{"compound": "Sn4SiGe3O16", "space_group": "Imm2, No. 44", "method": "DFT-PBE", "remark": "doubtful: the cell and its end members may not have kept one structure", "energy of mixing from SnGeO4 and SnSiO4 in the Immm structure [meV/atom]": 4.447}